[PBEsol ΔSCF on r2SCAN+rVV10 geometries] bare (111)-oriented iridium surface, surface Ir atom (bonded to 9 Ir, and to Zr of the adsorbate; level with the adsorbate-free surface's top heavy atom; one of 2 alike) beside intact adsorbed Zr(NMe2)4, coverage 0.98 per nm² (remark: its lab check passed, but had no case like this): binding energy Eb of the iridium 4f7/2 level with respect to the Fermi energy after calibration to one experimental line = 60.28 eV, ΔEB(Ir 4f7/2) relative to the substrate line = -0.53 eV